Computed values

DFT (LDA) predicts that SnSe2 (R-3m) (at 6 GPa) has a lowest ω$_{opt}$(Γ) (< 0 if imaginary) of 112.8 cm⁻¹.

DFT (LDA) predicts that SrMg$_2$AuAg (Fmm2) has a V/N of 23 Å^3/atom.

optB88-vdW gives TiGaAl$_2$ (I4/mmm) a theoretical E$_g$ of 0.0 eV.

DFT-r2SCAN predicts that AgZn$_3$InSe$_5$ (P1) has an E$_f$ of -0.7 eV per atom.

DFT-r2SCAN predicts that Mg3Rh2CuIn3 (P-62m) has an E$_f$ of -0.3 eV per atom.

DFT-PBEsol gives Sr$_2$FeAgO$_6$ (R-3) an E$_f$ of -1.6 eV per atom.

r²SCAN+D3(BJ)-ATM gives W$_3$S$_5$Se (P3m1) an E$_f$ of -0.9 eV per atom.

DFT-PBEsol gives Al$_4$Sb$_3$As (Pm-3m) a highest phonon frequency at q = 0 for the cell used in the calculation of 242.2 cm⁻¹.

PET-MAD-S 1.6 (machine-learned potential) predicts that TiSi$_4$C$_5$ (P3m1) has a V/N of 11 Å^3/atom.

PET-OMAD-S (machine-learned potential) predicts that MgZn$_3$Se$_3$Te (Pmm2) (remark: without LO-TO splitting) has a highest optical phonon frequency at Γ of 309 cm⁻¹.

DFT-r2SCAN predicts that In$_2$Ga$_3$AsBi$_4$ (R3m) (on the lattice of In2Al3AsBi4) has a mean distance to the closest neighbouring atom of 2.729 angstrom and an average of the 4 shortest interatomic distances from the Ga site of 2.733 angstrom.

DFT-r2SCAN gives Sc2PdCu (P4/mmm) a basal-plane ρλ of 7.847 10⁻¹⁶ Ω m² and a c-axis resistivity–mean free path product of 9.611 10⁻¹⁶ Ω m².